Computed values

Compound; System; Theory; Remark; Result
GaF3(01-12) at its fivefold site; reaction Ga* + F* + SiI4(g) → GaI* + SiFI3(g) at a top Ga atom (originally bonded to 5 F), 2.01 nm² cell; RPBE//r²SCAN+rVV10; "not checked against measurements; a state may be metastable"; ΔE_uptake of the ligand -0.55 eV
the reaction MoO2Cl2(g) + 3/2 N2H4(g) → Mo(s) + 3/2 N2(g) + 2 HCl(g) + 2 H2O(g); -; RPBE//rev-vdW-DF2; this method missed its lab check, putting depositions too far uphill; "reaction energy without zero-point or thermal corrections 0.14 eV; thermodynamic driving force as ΔG of reaction at 200 °C, each gas at 1 bar -2.15 eV; thermodynamic driving force as ΔG of reaction at 300 °C, each gas at 1 bar -2.55 eV; thermodynamic driving force as ΔG of reaction at 400 °C, each gas at 1 bar -2.96 eV"